{"compound": "trigonal titanium orthosilicate", "space_group": "P-3m1", "system": "in the GeSiO4 lattice", "method": "DFT (PBE)", "effective mass of electrons [m₀]": 1.16}
{"compound": "rhombohedral ordered ZnGa0.5Al1.5O4", "space_group": "R-3m", "method": "DFT (PBE)", "effective mass of electrons [m₀]": 0.30}
{"compound": "trigonal ordered W0.5Mo0.5SeTe", "space_group": "P3m1", "method": "DFT (PBE)", "effective mass of electrons [m₀]": 0.46}
{"compound": "PbMgSe2", "space_group": "Cm", "method": "mBJ", "effective mass of electrons [m₀]": 0.18}
{"compound": "orthorhombic Pt3CdO6", "space_group": "Cmmm", "system": "in the Pt3ZnO6 lattice", "method": "DFT (PBEsol)", "remark": "doubtful", "effective mass of electrons [m₀]": 1.55}
{"compound": "4H-silicon carbide", "system": "(0001)-plane biaxial strain: +1.5%, cell clamped out of plane", "method": "SCAN", "effective mass of electrons [m₀]": 0.34, "experimental value": "unstrained SiC (4H, P63mc): electron mass 0.4 m_e (per valley with 3 valleys, used for Richardson constant on (0001))"}
{"compound": "monoclinic ordered W0.25Mo0.75O3", "space_group": "Pm", "system": "+2.4% uniaxial deformation along [100]", "method": "r2SCAN+rVV10", "effective mass of electrons [m₀]": 1.17}
{"compound": "HfSnS3O", "space_group": "Cm", "system": "+2.4% uniaxial strain along [010]", "method": "DFT (PBE)", "effective mass of electrons [m₀]": 0.39}